First-principles data

formula & symmetry & system & method & remark & result \\
\hline
MoI3 on Mo/N-terminated β-Mo2N(001) & - & - & rev-vdW-DF2 & this method missed its lab check on binding energies; some starts fell apart, so it may be short-lived & harmonic free energy of adsorption at 10 Pa and 200 °C -4.26 eV; harmonic free energy of adsorption at 10 Pa and 300 °C -3.97 eV; harmonic free energy of adsorption at 10 Pa and 400 °C -3.69 eV \\
Lu5Au2Te2 & Cmce & r2SCAN structure, axes b < c < a & r2SCAN + SOC + Boltzmann transport with a constant mean free path & not checked against measurements; without dispersion, so weakly bound layers or chains may lie too far apart & transverse orbital magnetoresistance Δρ/ρ at Bλ = 100 T nm (averaged over three axes) 3.1 %; transverse orbital magnetoresistance Δρ/ρ at Bλ = 1000 T nm (averaged over three axes) 94 %; orbital magnetoresistance with field parallel to current (average of three axes, B times mean free path = 100 T nm) 1.3 %; orbital magnetoresistance with field parallel to current (average of three axes, B times mean free path = 1000 T nm) 25 % \\
CsCl-type RuAl Σ3 (112)[1-10] symmetric tilt boundary with P replacing Al & - & boundary loaded with 2.29 solute atoms per nm² & LAK + Landauer transport & the same calculation in r2SCAN missed its lab check on pure metals' clean boundaries; the solute hardly binds there; the solute's site lies off the boundary plane; may not be converged & additional specific resistance due to the solute 0.055 fΩ m²; Sharvin-corrected specific resistance 0.752 fΩ m²; mean electron reflection probability 50.7 %; Landauer conductance per unit cross-sectional area 0.6735 ×10¹⁵ S/m² \\
atomic Br adsorbed on amorphous Al2O3 with 7.2 OH per nm² & - & coverage 0.90 per nm² & RPBE-D3//r2SCAN+rVV10 & not checked against measurements; one small patch, and a learned potential made the glass; the surface is metastable, as it has a lower form & adsorption energy (negative if bound) -1.05 eV; ΔE_ads relative to ½ Br2(g) 0.07 eV \\
HBr on Mo(110) & - & - & rev-vdW-DF2 & this method missed its lab check & adsorption energy E_ads (negative = bound) -0.52 eV \\
monoclinic P21/c phase of ZrO2 with 4.69% uncompensated vacancies on the O sublattice & - & Zr32O61 supercell, cell shape and volume relaxed to zero stress & DFT-PBEsol & not checked against measurements; the gap is narrow, which makes responses unsure & direction-averaged clamped-strain static permittivity 21.3; mean electronic dielectric constant 6.48; smallest principal component of the clamped static dielectric tensor 17.2; intermediate principal static dielectric constant (strain-clamped) 22.4; maximum principal static dielectric constant, strain-clamped 24.4 \\
methylated amorphous SiO2 (a model of SiOCH), with 2.8 Si-CH3 and 1.4 OH per nm², carrying the product of C-H* + RuO4 → C-(RuO4·H)* & - & reaction RuO2(OH)(μ-O)* + H2 → RuHO2(μ-O)* + H2O, 1.45 nm² of surface per supercell & r2SCAN+rVV10 & not checked against measurements; one patch of a glass that a learned potential made; the gaseous product is hardly bound there; the slab may have a lower form & ΔEr for forming the adsorbed products from the non-interacting reactants 0.23 eV \\
CH3CHOH on Ir(111) & - & - & rev-vdW-DF2 & - & Bader net charge Q_ads -0.05 e; adsorption-induced work function change at a coverage of one adsorbate per 1.03 nm² -0.75 eV; largest harmonic frequency of the adsorbed species 3505 cm⁻¹ \\
a 5-atom In cluster on Si(111), with one H on each top Si atom & - & lowest form found, unreacted with the surface & DFT-PBEsol & the same calculation in r2SCAN+rVV10 missed its lab check; a larger cell may hold a lower, longer shape; rests on an intact structure that is metastable against reacting with the surface & energy gain per atom on clustering of isolated adatoms (positive if clustering is favorable) 0.60 eV; energy cost of splitting off one atom as an isolated adatom 0.95 eV; binding energy per atom relative to free atoms (positive = bound) 1.69 eV; dissociation energy into adsorbed 3-atom and 2-atom clusters 1.69 eV \\
bare monoclinic HfO2(001) & - & surface Hf atom (bonded to 6 O; 0.8 Å below the adsorbate-free surface's top heavy atom) beside intact adsorbed pyridine, coverage 0.95 per nm² & r2SCAN+rVV10 & the surface is metastable, as it has a lower form; a bond of the surface opens & min. Hf-O bond distance 2.01 angstrom; maximum bond distance r_max(Hf–O) 2.28 angstrom \\
amorphous Si2N2O with one added Cu atom & - & defect charge +1, EF at mid-gap, mean over cells (lowest-energy site in each) & DFT-r2SCAN & not checked against measurements; a learned potential made the glass; the guest binds to a flaw of the glass in some cells & solution energy referenced to bulk Cu 1.63 eV; insertion energy relative to an isolated Cu atom -2.27 eV \\
Al(N(CH3)2)(iPr-amd) adsorbed on Al-terminated θ-CuAl2(001) & - & iPr-amd: N,N'-diisopropylacetamidinate & rev-vdW-DF2 & - & Bader net charge Q_ads -0.18 e; adsorption-induced work function change at a coverage of one adsorbate per 1.83 nm² -0.92 eV; largest harmonic frequency of the adsorbed species 3076 cm⁻¹ \\
amorphous InGaZnO4 (cooled at 3 K/ps) & - & O atom (of those within 4 Å) whose 1s level changes most at interstitial H (charge -1) & HSE06 ΔSCF on r2SCAN geometries & not checked against measurements; a learned potential made the glass; without the cell's charged background, about 0.2 eV higher per unit of positive charge; most sites include a lasting rearrangement of the glass; most sites probably have a lower form & O 1s BE shift vs. the defect-free film's O mean (average of the 3 sites with 1 In, 1 Ga, and 1 Zn nearest neighbors) -0.43 eV; O 1s BE shift vs. the defect-free film's O mean (average of the 3 sites with 1 In, 1 Ga, and 2 Zn nearest neighbors) -0.04 eV \\
the gas-phase dissociative electron attachment e⁻ + Si(SiH3)F3 → Si(SiH3)F2 + F⁻ & - & - & PBE0-D3(BJ)//ωB97X-D3(BJ) & not checked against measurements & thermodynamic threshold energy at 0 K 3.35 eV \\
a-InGaZnO (In:Ga:Zn = 1:1:4) & - & O atom (neighbours Zn at 2.08 Å (which has 4 O), Zn at 2.12 Å (5 O), In at 2.15 Å (6 O), In at 2.18 Å (6 O)), defect-free, melt-quenched sample 2, broadened by 1 eV, energy scale aligned to the experimental peak of ZnO & r2SCAN with a full core hole & not checked against measurements; a learned potential made the glass & O K-edge absorption intensity at the top of peak 1 of 3 (as a cross section) 1.03 Mb; absolute height of the 2nd of 3 peaks in the oxygen K-edge absorption spectrum 0.65 Mb; photoabsorption cross-section σ at the 3rd of 3 O K-edge peaks 0.70 Mb \\
gas-phase reaction CoCp2 + H2O → CoCp(OH) + CpH & - & - & CCSD(T)//PBE0-D3(BJ) & not checked against measurements; a ground state's spin is unsure; a large T1 diagnostic & ΔrH(298 K) 154.5 kJ/mol \\
MoOCl4* + SiCl3* -> MoOCl3* + SiCl4* on Si-terminated Mo3Si (110) & - & - & rev-vdW-DF2 & this method puts whole depositions too far uphill & surface reaction energy ΔE, each adsorbate in its own cell 0.76 eV \\
gaseous Ag(CNMe) & - & name: (methyl isocyanide)silver & r2SCAN-D4//ωB97X-D3(BJ) & not checked against measurements & first vertical ionization energy 5.94 eV; adiabatic ionisation energy 5.65 eV; vertical first electron affinity 0.25 eV; adiabatic electron affinity (optimised anion fragmented but still loosely held together) 1.22 eV; anion VDE (anion is a weakly bound complex of fragments) 1.66 eV \\
magnesium oxide (MgO) & Fm-3m, #225 & substitutional calcium impurity at the magnesium site, neutral charge state & HSE06 (partly with r2SCAN force constants) + T-matrix and Boltzmann transport & the same calculation in r2SCAN missed its lab check & lattice thermal conductivity at room temperature for a defect concentration of 1 × 10¹⁷ cm⁻³ 54.9 W/mK; κ_lat(300 K) at a defect concentration of 1×10¹⁸ cm⁻³ 54.8 W/mK; lattice thermal conductivity κl (300 K, 1e19 defects/cm³) 54.0 W/mK; lattice thermal conductivity at room temperature for a defect concentration of 1 × 10²⁰ cm⁻³ 48.6 W/mK; phononic thermal conductivity at room temperature with 1 × 10²¹ defects per cubic centimetre 32.2 W/mK \\
monoclinic (P21/c) ZrO2 with Mg on 3.12% of the cation sites and W on 3.12% of the cation sites & - & stress-free, one quasi-random Zr30MgWO64 cell & DFT-PBEsol & not checked against measurements & smallest pseudocubic lattice constant 5.119 angstrom; intermediate pseudocubic lattice parameter 5.198 angstrom; long-axis lattice parameter of the pseudocubic cell 5.288 angstrom \\
bare Ru(0001) & - & reaction Si(nPr)Cl3 → SiC3H7* + Cl* + Cl* + Cl* (Si(nPr)Cl3 = trichloro(propyl)silane), 1.01 nm² cell, gas at 10 Pa & transition-state theory on rev-vdW-DF2//r2SCAN+rVV10 & this method missed its lab check on sticking probabilities; with estimated vibrations & log10 of the first-order rate constant for reaction of the adsorbed species, in s⁻¹, at 250 °C 7.1 \\
Zr7P4 (zirconium phosphide) & C2/m, #12 & - & RPBE//rev-vdW-DF2 & not checked against measurements & ΔGf(200 °C) in the harmonic approximation, relative to solid Zr and black P -1.149 eV per atom; ΔGf(300 °C) in the harmonic approximation, relative to solid Zr and black P -1.143 eV per atom; ΔGf(400 °C) in the harmonic approximation, relative to solid Zr and black P -1.137 eV per atom \\
a-Si3N4 with 4.3 NH2/nm² and 4.3 NH/nm² & - & reaction [C5HF6O2]* + HfCl4 → Cl* + [C5HF6O2]HfCl3 at a full inhibitor layer of hexafluoroacetylacetone (enol) (bound by Hhfac + NH2* → C5HO2F6* + NH3; 1.7 per nm²), less one molecule per cell,, 1.16 nm² of surface per supercell & HSE06-D3(BJ)//r2SCAN+rVV10 & not checked against measurements; from a constrained structure, not a true saddle; its edge-sharing tetrahedra may be unusually reactive; one patch of a glass that a learned potential made; other bonds change too; the slab has a lower form & apparent activation energy relative to the separated reactants 0.06 eV; transition-state energy relative to the adsorbed state 2.13 eV \\
gaseous Mo(EtCp)2 & - & name: bis(ethylcyclopentadienyl)molybdenum & PBE0-D3(BJ)//ωB97X-D3(BJ) & the singlet is spin-contaminated, so the true gap is probably about twice this & relative electronic energy of the singlet (triplet = 0) 0.28 eV \\
Σ51 (117)[1-10] symmetric tilt grain boundary in CsCl-type IrAl & - & - & PBEsol + Landauer transport & the same calculation in r2SCAN missed its lab check on pure metals' clean boundaries & Sharvin-corrected specific resistance 4.74 fΩ m²; mean electron reflection probability 61.5 %; Landauer conductance per unit cross-sectional area 0.1297 ×10¹⁵ S/m² \\
gaseous SnH2(OH)2 & - & name: dihydridodihydroxotin & ωB97M-V//ωB97X-D3(BJ) & - & O(2p) character of the hole left by vertical ionisation 91 %; H(1s) character of the hole left by vertical ionisation 7 %; r.m.s. radius of the orbital that loses an electron on vertical ionisation 1.9 angstrom \\
boron-doped Si3Ge (P-4m2) with [B_Ge] = 1.5×10²¹ cm⁻³ (12.5% of that sublattice) & - & periodically doped ordered alloy, neutral impurities, r2SCAN cell parameters from before doping, excluding SOC & DFT-r2SCAN & not checked against measurements & free holes per dopant 1 \\
Si-terminated ZrSi2(021) surface with one Si atom at 5.3 Å depth replaced by B & - & axes c < a < b & RPBE on rescaled rev-vdW-DF2 geometries & the same calculation in rev-vdW-DF2 missed its lab check on pure metals & formation energy of substitutional B at the Si site relative to BH3(g) − 3/2 H2(g) and Si(s) 1.02 eV \\
CoH(PF3)4 adsorbed on Co/Si-terminated CoSi(100) precovered with 12.8 Si per nm² & - & 1.56 nm² cell & r2SCAN+rVV10//rev-vdW-DF2 & the same calculation in rev-vdW-DF2 missed its lab check on clean surfaces; the slab's lower magnetic state isn't used & adsorption energy E_ads (negative = bound) -0.70 eV; adsorption energy penalty vs. the clean surface (positive = weaker binding) 0.14 eV \\
double-layer MoSSe with AbA BcB stacking order and S-terminated outer surfaces (planes S, Mo, Se, Se, Mo, S) & - & atomic planes listed from the bottom, A/B/C for anions and a/b/c for cations & rev-vdW-DF2 & not checked against measurements & VBM relative to the vacuum level above -6.094 eV; conduction-band minimum (CBM) measured from the upper-surface vacuum level -4.806 eV \\
wurtzite ZnO & P63mc & Y on Zn's site, charge +1, no free-carrier scattering, 1e20 defects/cm³, averaged over directions & r2SCAN + T-matrix and Boltzmann transport & this method missed its lab check on dopants that give free carriers; the defect's scattering is probably a little low & κ_lat(200 K) 44.0 W/mK; κ_lat(400 K) 23.4 W/mK; κ_lat(600 K) 15.5 W/mK \\
gas-phase reaction InCl2(NHEt) → InCl2(NH2) + C2H4 & - & - & ωB97M(2)//ωB97M-V & not checked against measurements & single-step barrier height in enthalpy at 298 K 277.9 kJ/mol \\